[r2SCAN+rVV10] HgTl2Te (R-3m): electron mass (in the ab plane) = 0.11 m_e, electron mass (along c) = 0.25 m_e
[r²SCAN] Y3AuO (Cmcm): electrons per atom (filled shells, Y 4d) = 2.0, band centre from the Fermi level (filled shells, Y 4d) = -1.99 eV, electrons per atom (filled shells, Au 5d) = 9.5, band centre from the Fermi level (filled shells, Au 5d) = -5.08 eV, electrons per atom (filled shells, O 2p) = 4.9, band centre from the Fermi level (filled shells, O 2p) = -5.61 eV
[r²SCAN] K3IrO3 (P6_3/mmc): calculated least direct gap = 1.32 eV, calculated band gap with spin-orbit coupling = 1.26 eV
[r²SCAN] IrPt2Sn4 (R-3m): reflectance (450 nm) = 54 %, reflectance (550 nm) = 48 %, reflectance (633 nm) = 50 %, reflectance (650 nm) = 51 %